Simulation summary

At the DFT-r2SCAN level, RhAsP in P2<sub>1</sub>/c shows a hole effective mass at 4° from the normal to the bc plane of 0.18 m_0, a hole band mass in a direction inclined at 4° to [001] of 0.75 m_0 and a hole effective mass along the b axis of 1.1 m_0.
At the DFT-r2SCAN level, HgZnS<sub>2</sub> in P-4m2 shows a m* of holes parallel to the (001) plane of 0.62 m_0 and a c-axis hole effective mass of 0.74 m_0.
According to r2SCAN+rVV10, BaBiSe<sub>2</sub>F in P4/nmm has a m* of holes parallel to the (001) plane of 0.40 m_0 and a c-axis hole effective mass of 20 m_0.
According to r2SCAN+rVV10, AgHgSI in Pmma has a hole effective mass along the b axis of 0.86 m_0, a m<sub>h</sub>* (∥ a) of 1.6 m_0 and a c-axis hole effective mass of 4.9 m_0.